DFT results

γ-bismuth stannate; DFT-HSE06; unit-cell parameter a: 10.61 angstrom; volumetric mass density: 8.548 g/cc; mean distance to the closest neighbouring atom: 2.126 angstrom; minimum first-shell coordination distance d_min of Bi: 2.296 angstrom; longest Bi–X distance (X = first-shell neighbor): 2.592 angstrom